Q: What does PBEsol on HSE06 bands + spin-orbit coupling give for conduction-band electrons in wurtzite InP (space group P6$_{3}$mc)?
A: The conductivity effective mass along a at 300 K is 0.11 m0 and the transport effective mass in the c direction at 300 K is 0.090 m0.

Q: What does r2SCAN+U give for triclinic NiGaO$_{3}$ (space group P-1)?
A: The calculated E$_{gap}$ is 0.70 eV.

Task: estimate the r2SCAN result for tetragonal MgZrPd$_{2}$Bi$_{2}$ (space group I-42d).
Answer: vib. free energy (50 K) 24 meV per atom, vib. free energy (100 K) 19 meV per atom, vib. free energy (200 K) -5 meV per atom, vib. free energy (298 K) -39 meV per atom, vib. free energy (600 K) -190 meV per atom and vib. free energy (1000 K) -450 meV per atom

Q: What does HSE06 + spin-orbit coupling give for orthorhombic Na$_{2}$AgSb (space group Cmcm)?
A: The ratio of electrical conductivity to relaxation time at 600 K without doping is 0.00030 ×10¹⁸ per Ω m s and the ratio of electrical conductivity to relaxation time at 900 K without doping is 0.017 ×10¹⁸ per Ω m s.